First-principles data

r²SCAN gives PdF2 [P3121] a calculated bandgap energy of 1.06 eV.

HSE06 gives Cs2CuF5 [P4/mmm] a calculated bandgap energy of 3.46 eV.